Calculated properties

ordered IrCl0.5Br2.5 (Amm2); PBE+D3(BJ); formation energy per atom -0.42 eV per atom
Zr2TiO6 (P-3m1); MACE-MPA-0 (machine-learned potential); formation energy per atom -3.27 eV per atom
GaAl2N2As (P3m1); DFT-PBEsol; formation energy per atom -0.67 eV per atom
A15 Cr3Pt, starting from the Pm-3n structure; DFT-PBEsol; formation energy per atom -0.02 eV per atom
IrCo2Ni (Pmm2); PET-OMat-S (machine-learned potential); formation energy per atom 0.02 eV per atom
CuS2 (P63/mmc); DFT (LDA) (remark: doubtful: it includes the strain energy of another functional's geometry); formation energy per atom -0.01 eV per atom
Ba2CrNiO6 (P4/mmm); DFT-PBE; formation energy per atom -1.90 eV per atom
InGa4N3Sb2 (Cm); SevenNet-0 (machine-learned potential); formation energy per atom 0.01 eV per atom
ordered AuCl0.5I0.5 (Amm2); rev-vdW-DF2; formation energy per atom -0.02 eV per atom
Pb3C2Ge (P3m1); DFT-r2SCAN (remark: doubtful: it includes the strain energy of another functional's geometry); formation energy per atom 1.11 eV per atom
GeSi3 (P3m1); SCAN (remark: doubtful: it includes the strain energy of another functional's geometry); formation energy per atom 0.03 eV per atom
In3GaNSb3 (Pmm2); WC (remark: doubtful: it includes the strain energy of another functional's geometry); formation energy per atom 0.14 eV per atom
V2Fe2Nb2Sn5 (Ibam); DFT-PBE; formation energy per atom 0.10 eV per atom
Zn6STe5 (Cm); DFT-PBE; formation energy per atom -0.49 eV per atom
ZnS (P63/mmc); r²SCAN+D3(BJ); formation energy per atom -0.72 eV per atom; vs measured: ZnS (sphalerite, F-43m): formation enthalpy -205.98 kJ/mol (298.15 K)
Mn4Ir3RhSi4 (Pm); DFT-PBEsol (remark: doubtful: it includes the strain energy of another functional's geometry); formation energy per atom -0.53 eV per atom
MgLa2GeO6 (P4/mmm); SevenNet-l3i5 (machine-learned potential); formation energy per atom -2.73 eV per atom
Y3Sc2AlN6 (P3m1); DFT-PBE; formation energy per atom -1.58 eV per atom
HfAg3 (P63/mmc); vdW-DF-cx (remark: doubtful: it includes the strain energy of another functional's geometry); formation energy per atom 0.14 eV per atom
Pb2OF2 (C2/m); DFT (LDA) (remark: doubtful: it includes the strain energy of another functional's geometry); formation energy per atom -1.97 eV per atom
ordered Sn0.25Ge0.75 (P3m1); PBE+D3(BJ); formation energy per atom 0.07 eV per atom
Ge7SeTe6 (R3); PET-MAD-S 1.6 (machine-learned potential); formation energy per atom -0.05 eV per atom
TiWRuCu (P4mm); PET-OMat-S (machine-learned potential); formation energy per atom 0.05 eV per atom
Ni3Ag3Sn2 (Pm); DFT-r2SCAN (remark: doubtful: it includes the strain energy of another functional's geometry); formation energy per atom 0.21 eV per atom
Sr2MgB2O6 (C2/m); WC; formation energy per atom -2.96 eV per atom
GeZrTi2O8 (I-4m2); DFT-PBE; formation energy per atom -2.49 eV per atom
InSn (Pm-3m); rev-vdW-DF2; formation energy per atom 0.03 eV per atom
TiPdGe (P-62m); DFT-PBEsol (remark: doubtful: it includes the strain energy of another functional's geometry); formation energy per atom -0.74 eV per atom
tantalum(V) oxide (Pmmn); MACE-MPA-0+D3(BJ) (machine-learned potential); formation energy per atom -3.02 eV per atom; vs measured: Ta2O5 (phase not stated): formation enthalpy -2047 kJ/mol, or -3.0308 eV/atom (298 K)
NaBiO2 (R-3m); MACE-MPA-0 (machine-learned potential); formation energy per atom -1.29 eV per atom
Sn2GeSe3 (P-3m1); DFT-PBE; formation energy per atom -0.36 eV per atom
InGaSb2 (F-43m); PET-MAD-S 1.6 (machine-learned potential); formation energy per atom -0.21 eV per atom